Compound  Space group  System  Method  Electron effective mass [mₑ]
BaHI  P4/nmm  carriers: electrons  HSE06 with spin-orbit coupling where it matters  0.47
inverse spinel magnesium indium sulfide  Imma  -  r2SCAN+rVV10  0.17
NaCrSe2  R-3m  -  r2SCAN+rVV10  0.54
iron mononitride  F-43m  -  r²SCAN  0.97
rock-salt MgS  Fm-3m  -  r2SCAN+rVV10  0.36
AgAu2Br3  Cmme  -  r²SCAN  0.50
digallium pentatelluride  I4/m  -  r2SCAN+rVV10  0.22
NaSrYWO6  F-43m  -  r²SCAN  0.71
potassium hexachloropalladate(IV)  Fm-3m  -  r²SCAN  0.82
potassium auride  Fm-3m  -  r²SCAN  0.36
paraelectric Ta2Bi2PbO9  -  -  r²SCAN  0.49
Zn4RbP3  P4/mmm  -  r²SCAN  0.25
clinopyroxene CaZnGe2O6  C2/c  -  r²SCAN  0.36
Aurivillius-phase barium bismuth tantalate  I4/mmm  -  r²SCAN  0.49
strontium metasilicate  Pm-3m  -  r²SCAN  0.34
Cu3AuI4  P-43m  -  r2SCAN+D4  0.17